First-principles data

Crystal & Space group & Case & lab value & Functional & Calculated band gap [eV] \\
\hline
Tl$_2$ZrCl$_4$IBr & Cm & (001) plane strained biaxially by +3% & - & GLLB-SC & 4.3 \\
WMoCuPt & Pmmm & - & - & PBEsol+DMFT & 0.0 \\
scandium oxide (Sc$_2$O$_3$) & R-3 & - & Sc2O3 (Ia-3): band gap = 5.7 eV & DD-r2SCANH & 7.0 \\
Be$_3$Hg$_2$ZnSe$_6$ & P3m1 & - & - & HSE06 hybrid DFT & 0.9 \\
AgPbF$_6$ & P-1 & - & - & optB88-vdW & 0.0 \\
Sc$_3$GaAl$_2$N$_6$ & P3m1 & same cell size and shape as In$_3$GaAl$_2$N$_6$ & - & DFT (PBEsol) & 2.8 \\
magnesium oxide (MgO) & P3m1 & same cell size and shape as ZnO & unstrained MgO (magnesia, Fm-3m): band gap = 7.8 eV & M08-HX & 8.2 \\
InGeI$_2$Br & Cm & - & - & DFT (PBEsol) & 1.3 \\